| crystal | space group | case | theory | remark | result |
|---|---|---|---|---|---|
| trigonal NV2 | P-31m, trigonal | beryllium-on-vanadium substitution (Be_V) | PBEsol on r2SCAN geometries | not checked against measurements | Be impurity formation energy, referenced to bulk Be and bulk V 1.84 eV |
| Mo3Si | Pm-3n | Ru on Mo's site, rich limits set by the pure elements or spontaneous vacancies, ignoring other compounds | DFT-r2SCAN | not checked against measurements | solution energy of Ru under Mo-rich conditions, relative to bulk Ru 0.53 eV; solution energy of Ru under Si-rich conditions, relative to bulk Ru 0.09 eV |
| Nb4N3 | I4/mmm | Sn on N's site, the lowest of the inequivalent sites | optB86b-vdW on r2SCAN geometries | not checked against measurements | defect formation energy of dissolved Sn, chemical potentials set by bulk Sn and N2 9.74 eV |
| cubic NiSi2 | Fm-3m, cubic | chromium-on-nickel substitution (Cr_Ni), element-rich limits at μi = μi(pure element) or where a vacancy formation energy reaches zero, other compounds neglected | PBEsol on r2SCAN geometries | not checked against measurements | solution energy of Cr under Ni-rich conditions, relative to bulk Cr 0.60 eV; solution energy of Cr under Si-rich conditions, relative to bulk Cr -0.75 eV |
| trigonal CTa2 | P-3m1, trigonal | gold interstitial (Au_i) | optB86b-vdW on r2SCAN geometries | not checked against measurements | E_sol(Au) vs. bulk Au 6.61 eV |
| hexagonal B2Nb | P6/mmm, hexagonal | O bound to the Nb vacancy, O coordinated by 2 B, vacancy formation energy included, O from H2O releasing H2, removed Nb referenced to elemental Nb | PBEsol on rescaled r2SCAN geometries | not checked against measurements; the real crystal is probably full of vacancies, unlike this ideal one | solution energy without ZPE correction 4.83 eV; ZPE-corrected solution energy (ZPE from r2SCAN) 4.65 eV |
| In atom dissolved interstitially in amorphous Zn2SiO4 | - | charge q = +1, EF − E_VBM = Eg/2, mean of the per-cell minimum-energy sites | HSE06 on r2SCAN geometries | not checked against measurements; a learned potential made the glass | solution energy referenced to the isolated In atom -2.44 eV |
| hexagonal MoP | P-6m2, hexagonal | rhodium-on-molybdenum substitution (Rh_Mo) | RPBE on r2SCAN geometries | not checked against measurements | Rh impurity formation energy, referenced to bulk Rh and bulk Mo 1.07 eV |
| IrO2 | P42/mnm | interstitial He, most stable site, He next to 6 O and 2 Ir, He taken from He gas | r2SCAN+rVV10 on rescaled r2SCAN geometries | not checked against measurements | solution energy without ZPE correction 2.00 eV; ZPE-corrected solution energy (ZPE from r2SCAN) 2.11 eV |
| NbN | P-6m2 | K on Nb's site | PBEsol on r2SCAN geometries | not checked against measurements; a structure wasn't relaxed in its final electronic state | K impurity formation energy, referenced to bulk K and bulk Nb 6.58 eV |
| amorphous-phase GeS2 | - | one N2 molecule, at the minimum-energy site of one simulation cell, centre 3.3 Å from the closest atom of the guest-free glass, closest contact N···Ge = 2.98 Å | r2SCAN+rVV10 | not checked against measurements; a learned potential made the glass | insertion energy (from the gas phase, negative when bound) -0.19 eV; zero-point vibrational energy (ZPVE) correction to the solution energy 0.03 eV |
| hexagonal AlCV2 | P63/mmc, hexagonal | germanium interstitial (Ge_i) | RPBE on r2SCAN geometries | not checked against measurements | E_sol(Ge) vs. bulk Ge 3.45 eV |
| one excess Ag atom in hydrogenated a-SiN at 20 at.% H | - | charge q = -1, EF − E_VBM = Eg/2, mean of the per-cell minimum-energy sites | HSE06 on r2SCAN geometries | not checked against measurements; the glass is a bond-switching model | solution energy referenced to the isolated Ag atom -0.20 eV |
| additional Ag atom in carbon-doped oxide (SiCOH) with one methyl per Si atom | - | charge q = +2, EF − E_VBM = Eg/2, mean of the per-cell minimum-energy sites | DD-PBE0 on r2SCAN geometries | not checked against measurements; the glass is a bond-switching model; this method may prefer other sites | solution energy referenced to the isolated Ag atom 3.68 eV |
| hexagonal B2Zr | P6/mmm, hexagonal | gold-on-boron substitution (Au_B) | RPBE on r2SCAN geometries | not checked against measurements; may not be converged with the cell's size | Au impurity formation energy, referenced to bulk Au and bulk B 4.79 eV |
| hexagonal Pd2Si | P-62m, hexagonal | sodium-on-palladium substitution (Na_Pd), energetically preferred site among the inequivalent ones | optB86b-vdW on r2SCAN geometries | not checked against measurements | Na impurity formation energy, referenced to bulk Na and bulk Pd 0.94 eV |
| TiB2 | P6/mmm | Rh on B's site | RPBE on r2SCAN geometries | not checked against measurements; may not be converged with the cell's size | Rh impurity formation energy, referenced to bulk Rh and bulk B 5.61 eV |
| W | Pm-3n | Be on W's site, the lowest of the inequivalent sites | RPBE on r2SCAN geometries | not checked against measurements | E_sol(Be) vs. bulk Be 0.98 eV |
| orthorhombic SiTi | Pnma, orthorhombic | P bound to the Si vacancy, P coordination: 2 Si + 7 Ti, incl. E_f(V_Si) vs. elemental Si, P source: PH3, H2 released | r2SCAN+rVV10 on rescaled r2SCAN geometries | not checked against measurements | solution energy without ZPE correction -0.66 eV; ZPE-corrected solution energy (ZPE from r2SCAN) -0.84 eV |
| hexagonal NV | P-6m2, hexagonal | lithium interstitial (Li_i) | DFT-r2SCAN | not checked against measurements | E_sol(Li) vs. bulk Li 3.31 eV |
| cubic CTi | Fm-3m, cubic | F bound to the C vacancy, fluorine absorbed from gaseous F2 at a site bordered by 6 Ti, counting the cost of creating the vacancy by moving one C to its elemental phase | RPBE on rescaled r2SCAN geometries | not checked against measurements | solution energy without ZPE correction -3.17 eV; ZPE-corrected solution energy (ZPE from r2SCAN) -3.14 eV |
| Na atom dissolved interstitially in amorphous HfAl2O5 | - | charge q = +1, EF − E_VBM = Eg/2, mean of the per-cell minimum-energy sites | DFT-r2SCAN | not checked against measurements; a learned potential made the glass; the glass settled further in some cells | incorporation energy with respect to bulk Na -1.67 eV; solution energy referenced to the isolated Na atom -2.75 eV |
| hexagonal N6Ta5 | P63/mcm, hexagonal | nickel-on-tantalum substitution (Ni_Ta), energetically preferred site among the inequivalent ones | PBEsol on r2SCAN geometries | not checked against measurements | Ni impurity formation energy, referenced to bulk Ni and bulk Ta 2.40 eV |
| cubic RuTi | Pm-3m, cubic | rhodium-on-ruthenium substitution (Rh_Ru), element-rich limits at μi = μi(pure element) or where a vacancy formation energy reaches zero, other compounds neglected | optB86b-vdW on r2SCAN geometries | not checked against measurements | solution energy of Rh under Ru-rich conditions, relative to bulk Rh -0.06 eV; solution energy of Rh under Ti-rich conditions, relative to bulk Rh -1.59 eV |